{"formula": "Nb3Ti2Mo2", "sg": "R-3m", "xc": "hybrid DFT (HSE06)", "formation energy [eV/atom]": -0.04}
{"formula": "Fe3GaIn2", "sg": "P4/mmm", "xc": "hybrid DFT (HSE06)", "remark": "doubtful", "magnetic moment [μB/atom]": 1.27}